{"compound": "Ru substituting for Al at the coincidence interface of RuAl(110) with O-terminated α-quartz SiO2(0001)", "system": "one antisite atom per 1.26 nm², matched at 10:6 surface cells, rotated by 0°, SiO2 strained by 1.1% and -1%", "method": "PBEsol", "remark": "not checked against measurements; an idealized interface, with no sites tried inside the SiO2; the partner has distorted; the interface was relaxed in a higher electronic state", "min E_seg vs. substitutional solute in bulk RuAl (E_seg < 0: segregation favored) [eV]": -0.22}